Computed values

formula	symmetry	theory	remark	ΔE_f [eV per atom]
Cs2FBr	P4/mmm, No. 123	PBEsol	-	-2.16
Pt2AgZn	Pmmm, No. 47	PET-MAD-S 1.6 (machine-learned potential)	-	-0.30
ZrSiS	P4/nmm	optB88-vdW	-	-1.36
SrAl2NbO6	I-42m, No. 121	r2SCAN	-	-2.91
Na3Cl2Br	P-6m2	PBE	-	-1.74
Zr4CoCu	I422, No. 97	PBE	-	-0.18
TaV2MoSe6	R3, No. 146	PBEsol	doubtful: it includes the strain energy of another functional's geometry	-0.56
Na6AsBi	P-6m2, No. 187	PET-MAD-S 1.6 (machine-learned potential)	-	-0.52
InGaSTe	Pm	r2SCAN	doubtful: it includes the strain energy of another functional's geometry	-0.50
GaAlSb2	Cm, No. 8	PBEsol	-	-0.10
MgSnSi2O7	C2, No. 5	PBE	-	-2.48
SnIn	Fd-3m	r2SCAN	doubtful: it includes the strain energy of another functional's geometry	0.12